VSbF8 (space group P-1) | r2SCAN+rVV10 | volume 14 Å³/atom